According to r2SCAN, Rh₄IrPt₄ [I4/mmm] has a shortest Rh–Rh distance of 2.68 Å and a shortest Ir–Pt distance of 2.73 Å.